Calculations on Bi4GeS7 in C2/m with r2SCAN yield a m*_DOS,e of 0.34 m_0, a valence-band DOS effective mass of 1.43 m_0, an average effective mass of holes with the r²SCAN functional of 0.75 m_0, a minimum interband spacing to the next-higher band over near-edge electron states of 0.18 eV, a minimum directional electron effective mass of 0.15 m_0 and a largest principal value of the conduction-band effective mass tensor of 0.81 m_0.